crystal & symmetry & theory & result \\
\hline
Hf₂Ru₃Si₄ & C2/c & r²SCAN & plasma energy 1.25 eV; √⟨v_F²⟩ 1.61 ×10⁵ m/s; figure of merit ρ0λ 54.2 ×10⁻¹⁶ Ω m²; smallest intraband plasma frequency 1.10 eV; plasma frequency along the direction where it is highest 1.49 eV; best-axis ρλ 38.8 ×10⁻¹⁶ Ω m² \\
SrAu2Zn & Pnma & r²SCAN & plasma energy 4.35 eV; √⟨v_F²⟩ 6.16 ×10⁵ m/s; figure of merit ρ0λ 17.1 ×10⁻¹⁶ Ω m²; smallest intraband plasma frequency 3.51 eV; plasma frequency along the direction where it is highest 5.53 eV; best-axis ρλ 10.7 ×10⁻¹⁶ Ω m² \\
Mg₂Rh₅BeB₂ & P4/mbm & r²SCAN & plasma energy 4.81 eV; √⟨v_F²⟩ 6.09 ×10⁵ m/s; figure of merit ρ0λ 13.4 ×10⁻¹⁶ Ω m²; smallest intraband plasma frequency 3.35 eV; plasma frequency along the direction where it is highest 6.85 eV; best-axis ρλ 6.70 ×10⁻¹⁶ Ω m² \\
Mg₂Au₃ & I4/mmm & r²SCAN & plasma energy 7.25 eV; √⟨v_F²⟩ 11.9 ×10⁵ m/s; figure of merit ρ0λ 11.5 ×10⁻¹⁶ Ω m²; smallest intraband plasma frequency 6.52 eV; plasma frequency along the direction where it is highest 7.59 eV; best-axis ρλ 10.6 ×10⁻¹⁶ Ω m² \\
BaLaNi₁₀ & Pmmm & r²SCAN & plasma energy 3.65 eV; √⟨v_F²⟩ 3.27 ×10⁵ m/s; figure of merit ρ0λ 14.1 ×10⁻¹⁶ Ω m²; smallest intraband plasma frequency 3.39 eV; plasma frequency along the direction where it is highest 4.10 eV; best-axis ρλ 11.0 ×10⁻¹⁶ Ω m² \\
Sc₄AuC₂Sb & P-6m2 & r²SCAN & plasma energy 3.88 eV; √⟨v_F²⟩ 5.31 ×10⁵ m/s; figure of merit ρ0λ 20.3 ×10⁻¹⁶ Ω m²; smallest intraband plasma frequency 1.14 eV; plasma frequency along the direction where it is highest 4.68 eV; best-axis ρλ 14.2 ×10⁻¹⁶ Ω m² \\
Ag₇Zn₅Sn & Imm2 & r²SCAN & plasma energy 4.84 eV; √⟨v_F²⟩ 7.70 ×10⁵ m/s; figure of merit ρ0λ 17.2 ×10⁻¹⁶ Ω m²; smallest intraband plasma frequency 4.58 eV; plasma frequency along the direction where it is highest 5.20 eV; best-axis ρλ 15.2 ×10⁻¹⁶ Ω m² \\
MgNiRuGe & F-43m & r²SCAN & plasma energy 4.56 eV; √⟨v_F²⟩ 4.80 ×10⁵ m/s; figure of merit ρ0λ 13.6 ×10⁻¹⁶ Ω m² \\
L21 UNi₂In & - & r²SCAN & plasma energy 3.02 eV; √⟨v_F²⟩ 2.28 ×10⁵ m/s; figure of merit ρ0λ 14.1 ×10⁻¹⁶ Ω m² \\
GdRh₄Cd & F-43m & r²SCAN & plasma energy 4.09 eV; √⟨v_F²⟩ 3.77 ×10⁵ m/s; figure of merit ρ0λ 11.8 ×10⁻¹⁶ Ω m²; spin polarization of the current -16 % \\
AgAu₇Ga₃ & C2/m & r²SCAN & plasma energy 5.69 eV; √⟨v_F²⟩ 8.80 ×10⁵ m/s; figure of merit ρ0λ 14.3 ×10⁻¹⁶ Ω m²; smallest intraband plasma frequency 5.35 eV; plasma frequency along the direction where it is highest 6.00 eV; best-axis ρλ 13.2 ×10⁻¹⁶ Ω m² \\
Ti₂PdSb & P4/mmm & r²SCAN & plasma energy 1.33 eV; √⟨v_F²⟩ 2.00 ×10⁵ m/s; figure of merit ρ0λ 65.2 ×10⁻¹⁶ Ω m²; smallest intraband plasma frequency 0.98 eV; plasma frequency along the direction where it is highest 1.48 eV; best-axis ρλ 54.0 ×10⁻¹⁶ Ω m² \\
PtAg₃Au₄ & Immm & r²SCAN & plasma energy 6.47 eV; √⟨v_F²⟩ 10.3 ×10⁵ m/s; figure of merit ρ0λ 12.7 ×10⁻¹⁶ Ω m²; smallest intraband plasma frequency 5.79 eV; plasma frequency along the direction where it is highest 6.81 eV; best-axis ρλ 10.7 ×10⁻¹⁶ Ω m² \\
Ca₂Ag₅Zn₄ & Fmmm & r²SCAN & plasma energy 5.15 eV; √⟨v_F²⟩ 7.15 ×10⁵ m/s; figure of merit ρ0λ 14.5 ×10⁻¹⁶ Ω m²; smallest intraband plasma frequency 4.63 eV; plasma frequency along the direction where it is highest 5.76 eV; best-axis ρλ 12.0 ×10⁻¹⁶ Ω m² \\
Ca₃Cu₂Sb₃ & Cmcm & r²SCAN & plasma energy 2.50 eV; √⟨v_F²⟩ 4.66 ×10⁵ m/s; figure of merit ρ0λ 39.2 ×10⁻¹⁶ Ω m²; smallest intraband plasma frequency 2.16 eV; plasma frequency along the direction where it is highest 2.97 eV; best-axis ρλ 29.0 ×10⁻¹⁶ Ω m² \\
Ba₃TaO₆ & C2/m & r²SCAN & plasma energy 0.78 eV; √⟨v_F²⟩ 0.96 ×10⁵ m/s; figure of merit ρ0λ 84.4 ×10⁻¹⁶ Ω m²; smallest intraband plasma frequency 0.65 eV; plasma frequency along the direction where it is highest 0.97 eV; best-axis ρλ 59.3 ×10⁻¹⁶ Ω m² \\